formula	space group	case	functional	remark	result
InGa3Al3As7	R3m, rhombohedral	in the unit cell of InGa3Al3P7	PET-OMAD-S (machine-learned potential)	-	elastic tensor component C44 28.06 GPa; Hill-averaged Poisson ratio 0.361; longitudinal sound speed in the polycrystalline material 5.333 km/s; v_t (polycrystal) 2.488 km/s; Θ_D (elastic) 302.4 K
Fe2B3	Cmcm, orthorhombic	-	SCAN+rVV10	-	magnetic moment 0.78 μ_B/atom
ScRuZn5	P4/mmm	+1.2% biaxial strain in the (001) plane	r²SCAN	doubtful	distance from Sc to its farthest first-shell neighbor 3.105 angstrom
Co2IrAl4	R-3m	-	GGA-PBEsol	without LO-TO splitting	highest phonon wavenumber at q = 0 (without LO–TO splitting) 391 1/cm